Within HSE, an O vacancy with added 2 H near the interface of SiO2 on the polar faces of 4H-SiC (depth 3.1 Å in a-SiO₂ from interface 1, on Si-face 4H-SiC (0001)) (remark: one site in one model; its depth differs with its charge; not checked against measurements) is found to have a binding energy (positive if bound) relative to 2 separate atoms of interstitial H 4.1 Å into the amorphous SiO2 (Fermi level at mid-gap of 4H-SiC) of 3.50 eV and a binding energy (positive if bound) relative to 2 separate atoms of interstitial H 4.1 Å into the amorphous SiO2 (Fermi level at the CBM of 4H-SiC) of 3.61 eV.